Nb3Mn3ZnSi2 (space group Pnma), (101) surface by r2SCAN => work function 4.1 eV
IrTeO$_6$(11$\bar{2}$3) surface (space group R$\bar{3}$) by r2SCAN => work function 6.8 eV
Mn$_2$WNb(110) surface (space group Fm$\bar{3}$m), no spin by r2SCAN => work function 4.6 eV
AlNiCo$_3$Si$_3$(100) surface (space group P2$_1$), no spin by r2SCAN => work function 4.6 eV